Computed values

compound & space group & system & theory & remark & result \\
\hline
amorphous In-Ga-O with In:Ga = 1:2 & - & O atom (bonded to 1 In and 2 Ga; 3.82 Å from the defect) at interstitial H (charge +1; as a hydroxyl; nearest metals Ga at 2.5 Å, Ga at 2.6 Å, Ga at 2.8 Å, Ga at 2.9 Å and In at 3.1 Å) & LAK on r2SCAN geometries & such values missed their lab check; a learned potential made the glass; includes a lasting rearrangement of the glass & ¹⁷O quadrupolar coupling constant C_Q 5.73 MHz \\
hydroxylated α-quartz SiO$_2$(0001) (9.7 geminal OH/nm²) & - & C atom (in C6H20AlN3; bonded to 3 H and N; C-N 1.45 Å) of reacted Al(NMe2)3 (turned into C6H20AlN3 (with H2 from the slab, on O)), θ = 0.70 nm⁻² & r2SCAN+rVV10 & other products may be lower & smallest bonded C–H distance 1.09 angstrom; d$_{max}$(C–H) 1.10 angstrom; Δz above the uppermost heavy atom of the adsorbate-free surface 2.2 angstrom \\
rutile tin(IV) oxide & - & Al$_{Sn}$-Ta$_{Sn}$ pair, charge +1, spin 1/2, about Cs symmetry, nucleus: Sn with 6 O at 2.05 to 2.10 Å, 4.64 Å from the atom with the most spin, mean of 2 alike & DD-PBE0 on HSE06 geometries & the isotropic part lacks core polarization & isotropic ¹¹⁹Sn hyperfine coupling constant A$_{iso}$ 28.6 MHz; axial component b of the tin-119 hyperfine tensor (A∥ = A$_{iso}$ + 2b) -1.57 MHz \\
bixbyite indium sesquioxide & Ia$\bar{3}$, #206 & C$_{O}$-Sn$_{In}$ pair, charge 0, C1 symmetry, local vibrational mode: the only one & RPBE at r2SCAN's lattice & its lab check passed, but had no case like this & vibrational frequency in the harmonic approximation 736 cm⁻¹ \\
a free-standing (-111) film of 6 cation layers cut from monoclinic (P21/c) ZrO2 & - & bare, doped with 2 In for Zr and 1 O vacancy per 44 Å² cell, dopants in the middle layers & r2SCAN+rVV10 & not checked against measurements; the k-mesh can miss a band edge & ionization energy (IE) on the side with the higher vacuum energy 6.84 eV; E$_{vac}$ − E$_{VBM}$ at the surface with the lower E$_{vac}$ 6.72 eV; electron affinity referenced to the higher of the slab's two vacuum levels 3.53 eV; electron affinity (E$_{vac}$ − E$_C$), lower-E$_{vac}$ surface 3.41 eV; calculated VBM–CBM gap (counting any surface states) 3.3 eV \\
Sc-doped, O-deficient tetragonal ZrO$_2$ (P42/nmc) with Sc on 12.5% of cation sites and compensating vacancies on 3.12% of O sites & - & in-plane cell vectors of the polar phase's (111) plane scaled by -2% biaxial strain, own orientation of lowest energy, one special quasi-random Zr$_{28}$Sc$_4$O$_{62}$ cell & DFT-r2SCAN & not checked against measurements & calculated VBM–CBM gap (counting any defect levels) 4.5 eV \\
the reaction SiHOC(CH3)(CHC(CH3)(O))* → SiOC(CH3)(CHC(CH3)(O))* + H* on Ir(100) & - & - & rev-vdW-DF2 & not checked against measurements & energy of reaction with all species adsorbed separately -0.42 eV \\
amorphous In-Zn-O with In:Zn = 1:5 & - & Zn atom (bonded to 4 O; 3.56 Å from the defect) at an O vacancy holding two H (charge 0; as two H on metals; the missing O was bonded to 4 Zn; nearest metals Zn at 1.9 Å, Zn at 1.9 Å, Zn at 2.3 Å, Zn at 2.4 Å and Zn at 3.1 Å) & DFT-r2SCAN & not checked against measurements; a learned potential made the glass; with the core hole its sign may differ & initial-state Zn 1s core-level binding energy shift relative to the Zn average in the defect-free film 0.00 eV; initial-state zinc 1s core-electron binding energy minus that of the same atom without the defect -0.08 eV \\
layered hexagonal (held flat) AlN with Ca on 16.7% of the cation sites and Si on 16.7% of the cation sites & - & clamped to the wurtzite phase's (0001) plane at +1% biaxial strain, one quasi-random Al32Ca8Si8N48 cell & DFT (LDA) & not checked against measurements & energy referenced to the wurtzite film 381.3 meV per formula unit \\
OH⁻-induced splitting of MoO$_2$(OH)-OMoO$_2$OH (MoO$_3$ model cluster) at its Mo–O bond under aqueous conditions & - & hydrolysis reaction, 2 additional explicit waters, etchant concentration 1 mol/L & ωB97M-V/C-PCM//B3LYP-D4 & this method missed its lab check; the change with temperature is unreliable; the metal has fewer neighbors than in many solids, so may react far more easily than its film; the metal may hold too few waters; ωB97M-V's barriers on metals are below measured ones; forms with a further bridge, which can be much lower, were left out & common logarithm of the transition-state theory (TST) rate per bond per second in 1 molar etchant at 80 °C 10.7 \\
amorphous InGaZnO4 of low density (5.24 g/cm³) & - & Zn atom (bonded to 4 O; 3.27 Å from the defect) at an O vacancy holding one H (charge -1; as H on metal; the missing O was bonded to 1 In, 1 Ga and 1 Zn; nearest metals Ga at 1.5 Å, Zn at 1.7 Å, In at 2.3 Å, Zn at 3.0 Å and Zn at 3.3 Å) & LAK on r2SCAN geometries & such values missed their lab check; a learned potential made the glass; it may ionize in a larger cell; metals trap two of the electrons, and in HSE06 such forms are almost never as stable as charge +1 & C_Q(⁶⁷Zn) 20.2 MHz \\
gas-phase dissociation AlMe2(iPr-amd)⁺ → AlMe(iPr-amd) + CH3⁺ & - & iPr-amd: N,N'-diisopropylacetamidinato & ωB97M-V//ωB97X-D3(BJ) & not checked against measurements & D(0 K) 6.05 eV \\
an In vacancy with added H near the interface of amorphous HfO2 on amorphous In2O3 & - & 0.8 Å into the amorphous In2O3 from interface 1 & DFT-r2SCAN & one site in one model; not checked against measurements & energy released on binding a free H atom, with the defect in charge state +1 both before and after 4.50 eV; energy released on binding a free H atom, with the defect in charge state -1 both before and after 4.87 eV; energy released on binding a free H atom, with the defect in charge state -2 both before and after 5.14 eV; binding energy of H relative to a free H atom (positive if bound), Fermi level at midgap of amorphous In$_2$O$_3$ 4.80 eV; energy gain on capture of a free H atom (positive if bound), Fermi level at the a-In$_2$O$_3$ conduction band minimum 4.36 eV \\
rs-AlN with 12.5 cation% Li and 12.5 cation% P & - & unstressed, disorder represented by a single Al$_{36}$Li$_6$P$_6$N$_{48}$ quasirandom cell & DFT (LDA) & the same calculation in r2SCAN+rVV10 missed its lab check & energy referenced to the wurtzite polymorph 91.9 meV per formula unit \\
B-Nb2O5 & C2/c & Sr on Nb's site & DFT-r2SCAN & the spin is unsure & Sr local moment for q = 0 (PAW sphere) 0.00 Bohr magnetons \\
pristine (111) facet of Ag & - & ordered monolayer of the phosphonic acid C6H6F9O3P (R-PO(OH)2 → RPO3H* + ½ H2, R = 1H,1H,2H,2H-perfluorohexyl), 2.32 molecules per square nanometre, with 1 in the computational cell & rev-vdW-DF2 & this kind of calculation missed its lab check & SAM thickness (uncoated surface's top atom to molecules' top atom, H atoms excluded) 7.9 angstrom \\
hydroxylated monoclinic HfO$_2$($\bar{1}$11) surface (2.3 terminal OH/nm², 2.3 bridging OH/nm²) & - & Si atom (bonded to 2 H and N, and to 2 O of the surface) of intact adsorbed SiH3(NMe2), θ = 0.76 nm⁻² & HSE06 ΔSCF on r2SCAN+rVV10 geometries & its lab check passed, but had no case like this & Si 2p3/2 binding energy (referenced to the vacuum level of the adsorbate-free surface, calibrated to one measured line) 106.32 eV \\
amorphous phase of In-Ga-Zn-O with 4:1:1 cation stoichiometry & - & O atom (bonded to 2 In and 1 Ga; 3.90 Å from the defect) at interstitial H (charge -1; as a hydroxyl; nearest metals In at 2.6 Å, In at 2.7 Å, In at 2.8 Å, Zn at 3.2 Å and In at 3.2 Å) & DFT-r2SCAN & such values missed their lab check; a learned potential made the glass; it may ionize in a larger cell; metals trap two of the electrons, and in HSE06 such forms are almost never as stable as charge +1 & ¹⁷O quadrupolar coupling constant C_Q 5.45 MHz; electric field gradient asymmetry parameter 0.39 \\
(0001) face of β-Si$_3$N$_4$ bearing 6.0 NH$_2$ and 6.0 NH per 100 Å² & - & reaction N-H* + Al2Me6 → N-Al2Me5* + CH4 (first ligand exchange), slab area 1.50 nm² per cell & HSE06-D3(BJ)//r2SCAN+rVV10 & not checked against measurements; a bond of the adsorbed molecule has already changed & pre-reaction adsorption energy (negative = energetically favorable) -1.29 eV \\
Mg-W co-doped wurtzite GaN with 6.25% Mg and 2.08% W on the cation sites & - & unstressed, disorder represented by a single Ga$_{44}$Mg$_3$WN$_{48}$ quasirandom cell & r2SCAN+rVV10 & - & average length of bonds to W 1.874 angstrom \\
amorphous In-Ga-O with In:Ga = 3:1 & - & O atom (bonded to 2 In and 1 Ga; 3.51 Å from the defect) at an O vacancy with one H 3.7 Å away (charge -1; as H on metal; the missing O was bonded to 2 In and 1 Ga; the metals nearest to the vacant site are In at 2.0 Å, In at 2.0 Å, In at 3.4 Å, In at 3.4 Å and In at 3.5 Å) & LAK on r2SCAN geometries & such values missed their lab check; a learned potential made the glass; metals trap two of the electrons, and in HSE06 such forms are almost never as stable as charge +1 & ¹⁷O quadrupolar coupling constant C_Q 4.59 MHz \\
silicon (100)-(2×1) surface with one OH group and one hydrogen atom per dimer and the groups lined up on one side of the row & - & band of the bend of OH bonded to Hf and Si (one mode per cell) at the reacting site before the step O-H* + O-HfCl3* → (O)2HfCl2* + HCl (earlier: HfCl4 binds at O-H and loses Cl as HCl), supercell cross-section 1.2 nm² & r2SCAN+rVV10 & - & vibrational frequency in the harmonic approximation 994 cm⁻¹ \\
CoCl$_2$(10$\bar{1}$4) with a single CoCl$_2$ unit added & - & reaction Co(C2H5)* + Cl* + C2H6(g) → Co(C2H5)2* + HCl(g) at the added Co atom (originally bonded to 4 Cl), 1.49 nm^2 surface supercell & r2SCAN+rVV10 & not checked against measurements; another spin state is close in energy & reaction energy ΔE for taking up the ligand 1.60 eV \\
HCl adsorbed on Si-terminated MnP-type RhSi(011) (axes b < a < c) precovered with 8.8 Cl per nm² & - & 1.58 nm² cell & rev-vdW-DF2 & this method missed its lab check on clean surfaces; it binds differently on the clean surface & adsorption energy difference from the bare surface (positive if weaker) 0.11 eV \\